the gas-phase dissociative ionization e⁻ + InCl2(NH3) → InCl(NH3) + Cl⁺ + 2 e⁻; CCSD(T)//ωB97X-D3(BJ) (remark: not checked against measurements); reaction threshold energy from thermochemistry at 0 K 15.14 eV
bare Ir(111), etch step CCl4(g) → CCl (on 1 Ir) + Cl (on 1 Ir) + 2 Cl (each on 3 Ir) (CCl4 breaking its C-Cl bond), 1.02 nm² cell; r2SCAN+rVV10 (remark: a structure isn't fully relaxed); chlorine-carbon distance in the transition-state geometry, for the bond that breaks 2.50 Å; lower bound on ν‡, the imaginary frequency at the saddle point 95 cm⁻¹
the reaction NbF5* → NbF4* + F* on Si-terminated NbSi2(10-12); optB88-vdW//rev-vdW-DF2 (remark: this method puts whole depositions too far uphill); ΔE of reaction with adsorbates at infinite separation -0.71 eV
clean RuAl(110), C atom (bonded to H and 2 C) of intact adsorbed aniline, adsorbed at an areal density of 1.00/nm²; r2SCAN on r2SCAN+rVV10 geometries; net Bader charge of the carbon atom in the ground state -0.17 e; Bader charge on C in the core-hole state, including the charge of the hole -1.32 e; core-hole-induced increase in the adsorbate's Bader electron count (overestimates CT) 0.74
the reaction O2* → 2 O* on Rh(111) precovered with 1.9 acac per nm², 1.57 nm² cell, acac: acetylacetonate; harmonic transition-state theory on optB88-vdW//rev-vdW-DF2 (remark: the same calculation in rev-vdW-DF2 missed its lab check on clean surfaces' barriers; any barrier to entering the layer is left out); log10 of the reactive sticking probability at 300 °C, assuming no blocking by the layer 0.0
gas-phase dissociative ionization e⁻ + toluene → CH2Ph⁺ + H + 2 e⁻; CCSD(T)//ωB97X-D3(BJ); reaction threshold energy from thermochemistry at 0 K 11.05 eV
SiI4 adsorbed on Si-terminated NiSi2(111); rev-vdW-DF2 (remark: an adsorbate has partly split); shortest adsorbate-to-substrate I–Si bond distance 2.63 Å; maximum I-Si bond length within the adsorbate 3.04 Å
non-crystalline Al2O3 with 7.2 surface OH groups per square nanometer, reaction [C4H4N]* + MoCl5 → Cl* + [C4H4N]MoCl4 at a full inhibitor layer of pyrrole (bound by pyrrole + OH* → C4H4N* + H2O; 2.7 per nm²), in-plane cell area 1.11 nm², pressure of the gas 10 Pa; transition-state theory on r2SCAN+rVV10 (remark: not checked against measurements; from a constrained structure, not a true saddle; one patch of a glass that a learned potential made; the slab has a lower form; with estimated vibrations); log10(r_net / s⁻¹) per site at 250 °C, competing reactions neglected -5.8; log10(r_net / s⁻¹) per site at 400 °C, competing reactions neglected -5.1; log10(r_net / s⁻¹) per site at 550 °C, competing reactions neglected -4.6
gas-phase ligand exchange between GeCl4 and SiH2Cl2 to form GeHCl3 and SiHCl3; transition-state theory with Eckart tunneling on r2SCAN-D4//ωB97X-D3(BJ) (remark: not checked against measurements); log10 of the bimolecular rate constant in cm³/(molecule·s) at 100 °C (high-pressure limit) -36.1; log10 of the bimolecular rate constant in cm³/(molecule·s) at 200 °C (high-pressure limit) -31.6; log10 of the bimolecular rate constant in cm³/(molecule·s) at 300 °C (high-pressure limit) -28.7; log10 of the bimolecular rate constant in cm³/(molecule·s) at 400 °C (high-pressure limit) -26.7
an extra Ru atom in amorphous AlN, charge +1, Fermi level at mid-gap, mean over cells' lowest sites; HSE06 on r2SCAN geometries (remark: not checked against measurements; a learned potential made the glass); formation energy with μ_Ru set to the energy of an isolated Ru atom -2.78 eV
clean Si(001)-(2×1) surface with Sb as the topmost atomic layer, reaction As (adatom) + Sb (top layer) → As (top layer) + Sb (adatom) (incorporation of an adatom), lateral cell area of 2.36 nm²; r2SCAN+rVV10; bond length averaged over the As adatom's bonds to the host lattice 2.64 Å; mean bond length ⟨d(As–host)⟩ for As in the first surface layer 2.46 Å
tricarbonyl(2,3-dimethylbutadiene)ruthenium adsorbed on hydroxylated monoclinic ZrO2(-111), with 4.5 bridging OH per nm², coverage 0.75 per nm², intact; r2SCAN+rVV10; shortest H(adsorbate)-Zr(surface) bond length 2.51 Å
ZrO2:Bi (Pca2₁, 18.8% cation-site substitution, 4.69% of O sites vacant for charge balance), cell and ions relaxed to zero stress, single Zr26Bi6O61 SQS cell; DFT-r2SCAN (remark: not checked against measurements; a more distorted form of the stress-free polar phase is lower; uncertain, as one strain is very soft); Hill-averaged bulk modulus 154 GPa; VRH shear modulus 68 GPa
reaction Mo(PhEt)2(g) + 8 HCHO(g) → Mo(s) + 8 C2H2(g) + 8 CO(g) + 10 H2(g), PhEt: ethylbenzene; optB88-vdW//rev-vdW-DF2 (remark: this method missed its lab check, putting depositions too far uphill); electronic contribution to the reaction energy 22.12 eV; reaction free energy at 200 °C with each gas at 1 bar 7.80 eV; reaction free energy at 300 °C with each gas at 1 bar 5.34 eV; reaction free energy at 400 °C with each gas at 1 bar 2.86 eV
polar orthorhombic (Pca21) HfO2 with Ce on 6.25% of the cation sites, (111) film at +1% biaxial strain, one quasi-random Hf30Ce2O64 cell; r2SCAN+rVV10; mean Bader net atomic charge on cerium 2.41 e; mean Bader net atomic charge on hafnium 2.73 e; mean Bader net atomic charge on oxygen -1.36 e
the gas-phase dissociative electron attachment e⁻ + CdF2 → CdF⁻ + F; r2SCAN-D4//ωB97X-D3(BJ) (remark: not checked against measurements); reaction threshold energy from thermochemistry at 0 K 2.37 eV
wurtzite AlN doped with 33.3% Gd on the cation sites, film orientation (0001), +1% biaxial strain, single quasi-random Al32Gd16N48 supercell, mono-domain; r2SCAN+rVV10 (remark: not checked against measurements); elastic stiffness constant C11 239 GPa; elastic stiffness constant C12 122 GPa; elastic stiffness constant C13 114 GPa; elastic stiffness constant C33 229 GPa; elastic stiffness constant C44 74 GPa
TiI3 + CH3I abstraction channel of the gas-phase TiI4 + CH3 reaction; transition-state theory with Eckart tunneling on PBE0-D3(BJ)//ωB97X-D3(BJ) (remark: not checked against measurements); log10 of the bimolecular rate constant in cm³/(molecule·s) at 100 °C (high-pressure limit) -16.1; log10 of the bimolecular rate constant in cm³/(molecule·s) at 200 °C (high-pressure limit) -15.4; log10 of the bimolecular rate constant in cm³/(molecule·s) at 300 °C (high-pressure limit) -14.9; log10 of the bimolecular rate constant in cm³/(molecule·s) at 400 °C (high-pressure limit) -14.5
the reaction cyclo[C(CH2CH3)(SiI3)CHCHCHCH]* → cyclo[C(CH2CH3)(SiI2)CHCHCHCH]* + I* on Si-terminated IrSi(011) (axes b < a < c); RPBE//rev-vdW-DF2; energy barrier for the surface reaction from the adsorbed initial state 0.98 eV; ETS − E(gas-phase reactant) 0.91 eV
InGaZnO4 (amorphous, low density, 5.24 g/cm³), Zn atom (bonded to 4 O at 1.89 to 2.05 Å) (the lower in coupling of 2 such), quenched structure 1, no defects; HSE06 on r2SCAN geometries (remark: such values missed their lab check; a learned potential made the glass); C_Q(⁶⁷Zn) 18.0 MHz
layered hexagonal (held flat) ZnO with uncompensated vacancies on 6.25% of the O sites, no applied stress or strain, modeled with a Zn48O45 cell; HSE06 on r2SCAN+rVV10 geometries (remark: this method missed its lab check); theoretical Eg (counting any defect levels) 2.60 eV
Co at an Al site of the [001] Σ5 (310) symmetric tilt grain boundary in θ-CuAl2, substitutional at an Al site 2.3 Å from the GB plane, one solute per 0.91 nm²; DFT-r2SCAN (remark: not checked against measurements); segregation energy from substitutional solution in the CuAl2 bulk (negative when the solute is bound) -0.28 eV
amorphous Ga-Zn-O with Ga:Zn = 1:2, O atom (bonded to 1 Ga and 3 Zn at 1.85 to 2.07 Å), quenched structure 1, no defects; LAK on r2SCAN geometries (remark: such values missed their lab check; a learned potential made the glass); electric quadrupole coupling constant C_Q of the O-17 nucleus -2.18 MHz
monoclinic gallium oxide, interstitial Ag; r2SCAN with HSE06 band edges (remark: a lower state may be missing; less sure for a partly filled d or f shell; the host's gap may be too narrow); transition level ε(2+/+) measured from the VBM 1.21 eV; transition level ε(2+/+) measured down from the CBM 2.99 eV